compound; system; method; remark; result
α-cristobalite SiO2(101) with 4.9 single silanols per nm²; "reaction Ta-O-H* + AlMe3 → Ta-O-AlMe2* + CH4 (next cycle's ligand exchange; following O-H* + TaCl5 → O-TaCl4* + HCl and then O-TaCl4* + H2O → O-TaCl3(OH)* + HCl and then O-TaCl3(OH)* + H2O → O-TaCl2(OH)2* + HCl and then O-TaCl2(OH)2* + H2O → O-TaCl(OH)3* + HCl and then O-TaCl(OH)3* + H2O → O-Ta(OH)4* + HCl; the grafted Ta is bonded to one O and one OH of the surface), 1.63 nm² cell"; HSE06-D3(BJ)//r2SCAN+rVV10; -; E_LUMO − E_vac of the slab after reaction, with any gaseous byproduct removed -1.93 eV
Si0.5Ge0.5(100), with OH on each dimer's Si and H on its Ge, on alternate sides of the row; etch step (*GeH)(*Si)2Si(OH) + HF(g) + HF(g) → (*GeH)(*Si)2SiF + HF(g) + H2O(g) (HF replacing OH, with a second HF as the proton's relay), at the Si that starts bonded to O at 1.66, Si at 2.35, Si at 2.36 and Ge at 2.47 Å, whose 1.66 Å bond breaks, 1.22 nm² cell; HSE06-D3(BJ)//r2SCAN+rVV10; "its k-points omit Γ, so the gap may be too wide; one random arrangement of the alloy"; vacuum-referenced energy of the slab's lowest unoccupied state after reaction and desorption of any volatile product -3.37 eV
hydroxylated α-Al2O3(0001), with 15.3 bridging OH per nm²; reaction O-H* + Y(MeCp)3 → O-Y(MeCp)2* + MeCpH (first ligand exchange), 1.37 nm² cell; HSE06-D3(BJ)//r2SCAN+rVV10; -; E_LUMO − E_vac of the slab after reaction, with any gaseous byproduct removed -1.55 eV
H-terminated Si(111) (one H per surface Si atom); reaction Si-H* + Zr(NMe2)4 → Si-Zr(NMe2)3* + HNMe2 (ligand exchange on a hydrogen-ended surface), 1.15 nm² cell; r2SCAN+rVV10; its k-points omit Γ, so the gap may be too wide; E_LUMO − E_vac of the slab after reaction, with any gaseous byproduct removed -2.55 eV
Ge(100)-(2×1) surface with one SH and one H per dimer (all SH on the same side of the dimer row); etch step (*Ge)2(*GeH)Ge(SH) + HCl(g) → (*Ge)2(*GeH)GeCl + H2S(g) (HCl replacing SH), at the Ge that starts bonded to S at 2.27, Ge at 2.45, Ge at 2.46 and Ge at 2.51 Å, whose 2.27 Å bond breaks, 1.28 nm² cell; HSE06-D3(BJ)//r2SCAN+rVV10; its k-points omit Γ, so the gap may be too wide; vacuum-referenced energy of the slab's lowest unoccupied state after reaction and desorption of any volatile product -3.95 eV
H-covered 4H-SiC(11-20); "reaction Al(CH3)3(g) + H* → Al(CH3)2* + CH4(g) (exchange with a surface group; the two bonds swap partners) at a surface Si atom, 1.07 nm² cell"; r2SCAN+rVV10; its k-points omit Γ, so the gap may be too wide; E_LUMO − E_vac of the slab after reaction, with any gaseous byproduct removed -1.93 eV
otherwise pristine GaP(110) surface; "reaction H2(g) + CH3* → H* + CH4(g) (exchange with a surface group; the molecule's H atom bonds to the surface group's C atom, and the rest of the molecule stays on the surface) at a surface Ga atom, a neighbouring P bears H, 1.25 nm² cell"; r2SCAN+rVV10; its k-points omit Γ, so the gap may be too wide; E_LUMO − E_vac of the slab after reaction, with any gaseous byproduct removed -3.81 eV